DFT-r2SCAN gives Fe4Co3PtB4 (Amm2) (remark: doubtful: two programs disagree under PBEsol) a reflectance R at λ = 589 nm of 55.01 %, a k (589 nm) of 3.297 and a k (193 nm) of 1.935.
PET-OMat-S (machine-learned potential) gives monoclinic AsSbSTe₂ (Cm, #8) (remark: doubtful: it relaxed to a cell whose proportions differ from the given one's by over 8%; without LO-TO splitting) a highest-frequency Γ mode without LO–TO splitting of 304 cm^-1.
DFT-PBEsol gives pyrite-type MgSe₂ an atomic volume of 22.1 Å^3/atom.
PBE+U gives triclinic barium strontium vanadium oxide (Ba₃Sr₂V₅O₁₄) (P1, #1) a net magnetization of 0.29 μB/atom.
DFT-PBEsol gives monoclinic Ag₂Sb₂MnS₆ (C2/m, #12) a formation energy of -0.27 eV/atom.
PET-OMAD-S (machine-learned potential) gives orthorhombic intermetallic Sc₈Ru₆CoRh (Cmmm, #65) an atomic volume of 15.7 Å^3/atom.
DFT-r2SCAN predicts that BaVO2H (P4/mmm) (on the lattice of SrVO2H) has a largest on-site spin moment of 1.674 μ_B.
rSCAN predicts that tetragonal intermetallic Co₃Al₂ (P4/mmm, #123) (+1% biaxial strain in the (001) plane) has a net magnetization of 0.52 μB/atom.
SCAN gives cubic intermetallic Sn₃Bi₄ (P-43m, #215) (at 2 GPa) a density of states within about 0.2 eV of the Fermi energy of 0.154 states/eV per atom.
DFT-PBEsol predicts that CrFeIr2 (Pmmm) has a net magnetization of 0.49 μB/atom.
DFT-r2SCAN gives tetragonal ordered Cd₀.₈Zn₀.₂O (I4, #79) a lattice parameter a of 7.315 Å, a c of 4.691 Å, a calculated density of 7.874 g/cm^3 and an average nearest-neighbor distance of 2.215 Å.
DFT-r2SCAN predicts that Ni3Ag (Pmm2) has a net magnetization of 0.49 μB/atom.
PET-MAD-S 1.6 (machine-learned potential) gives a two-dimensional structure of ordered SnS₀.₅Se₀.₅ (+1.5% biaxial strain in its plane) (remark: doubtful: it relaxed to a cell whose proportions differ from the given one's by over 8%) an energy difference ΔE with respect to the unstrained lattice of 2.490 meV atom⁻¹ and a mean in-plane 2D stress (positive = tensile) of 0.553 N/m.
LDA+U predicts that double perovskite Sr₂CrTaO₆ (spins ferromagnetic) has a net magnetization of 0.30 μB/atom.
SevenNet-0 (machine-learned potential) gives cubic titanium thallium oxide (Ti₆Tl₂O) (Fm-3m, #225) a polycrystalline longitudinal elastic wave velocity vl of 4.754 km s⁻¹, a transverse sound velocity vt of the polycrystalline aggregate of 1.939 km s⁻¹ and a Debye temperature ΘD from the average sound velocity of 255.9 K.
DFT-r2SCAN gives Ti (Im-3m) a density of states within about 0.2 eV of the Fermi energy of 2.212 states/eV per atom and an average vF of 2.963 10⁵ m/s.